{"formula": "rutile stannic oxide", "sg": "P4_2/mnm, tetragonal", "case": "complex of gallium substituting for tin and antimony substituting for tin, charge +1, spin 1/2, about Cs symmetry, nucleus: Sn with 6 O at 2.03 to 2.21 Å, 2.21 Å from the atom with the most spin", "xc": "HSE", "remark": "the isotropic part lacks core polarization", "a_iso(¹¹⁹Sn) [MHz]": 96.5, "anisotropic part (A∥ − a)/2 of the ¹¹⁹Sn hyperfine interaction [MHz]": 5.93}